When a film of hexagonal TaSi2(10-10) on tetragonal Zr3GeO8(101) is calculated with r2SCAN+rVV10 (remark: this method failed a lab check: work of separation), the work of interfacial separation is 2.19 J m⁻².

When C2/c LiTa3O8(010) on P-31m Li2ZrF6(10-10) is calculated with r2SCAN+rVV10, the work of interfacial separation is 1.39 J m⁻², the shortest interfacial contact distance is 1.92 Å and the potential step due to the interface dipole is 1.44 eV.

When cubic Mo3Ga(100)/hexagonal AlN(10-10) is calculated with r2SCAN+rVV10 with HSE06 band edges (remark: this method failed a lab check: a barrier's change between two metals on one substrate), the ΦBn is 2.58 eV and the ΦBp is 3.06 eV.

When cubic InAs(100) on zinc-blende ZnTe(100), fit 2 is calculated with r2SCAN+rVV10 with HSE06 band edges, the VBM of InAs relative to ZnTe is -0.14 eV.

When a crystalline Ru3Pd/amorphous Al2O3 gate stack, interfacial oxygen 7 nm⁻² is calculated with r²SCAN (remark: a learned potential made the glass; this method failed its lab check), the metal gate effective work function is 6.180 eV.

When Pnma Ir3Si4(100) on P3121 Te(10-10) is calculated with r2SCAN+rVV10 with HSE06 band edges (remark: this method failed a lab check: a barrier's change between two metals on one substrate), the ΦBn is 0.26 eV and the ΦBp is 0.15 eV.

When the GaN/amorphous GaO0.91N0.39 interface is calculated with r²SCAN (remark: a learned potential made the glass), the volumetric mass density of the gate dielectric is 5.217 g/cm3 and the optical permittivity of the dielectric is 4.152.

We ran r²SCAN on an YGa6/GaAs(110) Schottky contact and found that its interfacial energy is 0.28 J m⁻².